## Ni-lizardite (nickel silicate hydroxide)
r2SCAN+U results
remark: the magnetic order is undecided
maximum local magnetic moment: 1.71 Bohr magnetons
Js: 0.39 T
magnetic energy difference ΔE = E_other − EFM (lowest-energy other order): 0.0 meV per magnetic atom

## tetragonal CoRbO2 (space group I-42d)
HSE06 hybrid DFT results
net spin moment: 0.00 μB/atom

## trigonal Lu2H2TeSe (space group P3m1)
HSE06 hybrid DFT results
computed Eg: 2.24 eV

## cubic AuCs2Br (space group Fm-3m)
r2SCAN+rVV10 results
average volume per atom: 38.0 Å3/atom

## TaCrGe (space group P-62m)
r2SCAN meta-GGA results
compression modulus: 159 GPa

## triclinic Al2Ni3Li2O8 (space group P1)
r2SCAN+U results
average volume per atom: 8.9 Å3/atom

## K3HoO3 (space group C2/m)
r2SCAN meta-GGA results
average volume per atom: 21.2 Å3/atom

## monoclinic TiFeF8 (space group C2/m), element: Li
r2SCAN+U results
average lithium insertion voltage: 6.64 V
interstitial lithium storage capacity: 102 mAh/g

## cubic BAsS3 (space group P213)
r2SCAN meta-GGA results
formation enthalpy: -0.35 eV/atom

## monoclinic BiEuO4 (space group P2/c), U: 5, valence: 3
r2SCAN+U, with Eu³⁺ and U = 5 eV results
band gap calculated using r²SCAN+U with explicit 4f electrons: 0.97 eV

## orthorhombic FeMnLaS4 (space group I222)
r2SCAN meta-GGA results
density ρ: 4.07 g/cm³
cohesive energy: 4.76 eV/atom

## cubic hafnium(IV) nitride
r2SCAN meta-GGA results
shear modulus: 117 GPa
Young modulus: 297 GPa

## orthorhombic BeMn2B2 (space group Cmcm)
r2SCAN meta-GGA results
maximum local magnetic moment: 2.62 Bohr magnetons
Js: 0.00 T
magnitude of the spin polarisation of the Fermi-level density of states: 0.0 %
magnetic energy difference ΔE = E_other − EFM (lowest-energy other order): -42 meV per magnetic atom

## orthorhombic Al2Li3Na3P4 (space group Pmm2)
HSE06 hybrid DFT results
computed Eg: 2.06 eV

## tetragonal Os4EuSrP4 (space group P4/mmm)
r2SCAN meta-GGA results
compression modulus: 101 GPa

## rhombohedral PbBa2TeO6 (space group R-3)
r2SCAN meta-GGA results
net spin moment: 0.00 μB/atom

## SbPH3Cl3 (space group P21/m)
r2SCAN+D4 results
average volume per atom: 21.4 Å3/atom

## trigonal CoK2H7 (space group P3m1)
r2SCAN meta-GGA results
formation enthalpy: -0.19 eV/atom

## NiMn2Cl6 (space group C2/m)
DFT (PBE) results
formation enthalpy: -0.94 eV/atom

## trigonal EuAg2F6 (space group P321)
r2SCAN meta-GGA results
density of states at the Fermi level: 0.61 per eV per atom

## hexagonal ScHBr2 (space group P63/mmc)
derived from G0W0 with the Bethe-Salpeter equation (from r2SCAN) results
computed absolute difference between the optical band gap and 4.4 eV: 0.54 eV

## hexagonal Ni2LaCaSb2 (space group P63/mmc)
r2SCAN meta-GGA results
net spin moment: 0.00 μB/atom

## tetragonal cobalt iodide (CoI2) (space group I-42d)
r2SCAN+U+rVV10 results
average volume per atom: 36.0 Å3/atom

## tetragonal PtCaF4 (space group I4/mcm)
HSE06 hybrid DFT results
computed Eg: 3.90 eV